First-principles data

We ran BEEF-vdW on Bi4Ga3InS4 in P1, No. 1 and found that its mh* (harmonic average over directions) is 0.238 m_0 and its ΔE_mix vs. C2/m InBiS and C2/m GaBiS is 1.085 meV atom⁻¹. When F6FrOs in R-3, No. 148 is calculated with SCAN+rVV10 (remark: doubtful), the mh* (harmonic average over directions) is 5.057 m_0. When GaAl4Sb5 in I-4m2 is calculated with HLE16, the mh* (harmonic average over directions) is 0.190 m_0. When Rb2Na2SeTe in P4mm is calculated with PBEsol (remark: doubtful), the mh* (harmonic average over directions) is 1.024 m_0. When Cd3PbSe2Te2 in Amm2, No. 38 is calculated with AK13, the mh* (harmonic average over directions) is 0.923 m_0. We ran LDA on Cd4SSe2Te in P-4m2 and found that its mh* (harmonic average over directions) is 0.112 m_0, its Voigt–Reuss–Hill shear modulus is 16.19 GPa, its Young's modulus (Voigt–Reuss–Hill average) is 44.36 GPa, its C11 is 85.84 GPa and its C12 is 36.88 GPa. When AlO4ScZn in Imma, No. 74 is calculated with r2SCAN+D3(BJ), the mh* (harmonic average over directions) is 1.141 m_0. When O2Sb2Se in I4/mmm, No. 139 is calculated with r2SCAN (remark: doubtful: the gap is so narrow that the bands may be inverted), the mh* (harmonic average over directions) is 0.466 m_0. When Cs2H2SSe in Pm, No. 6 is calculated with rMGGAC, the mh* (harmonic average over directions) is 1.368 m_0. We ran HISS on F6SrTh in Fm-3m, No. 225 (remark: doubtful) and found that its mh* (harmonic average over directions) is 1.665 m_0. We ran r2SCAN+D3(BJ) on Br6Cu2Te in R-3, No. 148 (remark: doubtful) and found that its mh* (harmonic average over directions) is 2.069 m_0. When CdGe2Cl6 in C2/m is calculated with LDA, the mh* (harmonic average over directions) is 1.415 m_0. When Ba2CaTe3 in P-3m1, No. 164 is calculated with SCAN+rVV10, the mh* (harmonic average over directions) is 0.412 m_0. When AuScTe2 in R-3m, No. 166 is calculated with OFR2 (remark: doubtful: the gap is so narrow that the bands may be inverted), the mh* (harmonic average over directions) is 0.248 m_0. When BaO6Se2 in R3, No. 146 is calculated with HSE06+D3(BJ) (remark: doubtful), the mh* (harmonic average over directions) is 2.239 m_0. We ran LDA on Hf2KN3 in P-3m1, No. 164 and found that its mh* (harmonic average over directions) is 0.432 m_0.